Computed values

According to r2SCAN meta-GGA, a (0001) slab of trigonal Ir1 Pt2 (space group P-3m1) has a work function of 5.64 eV.
According to r2SCAN meta-GGA, a (231) slab of tetragonal Ta4 W1 (space group I4/m) has a work function of 4.22 eV.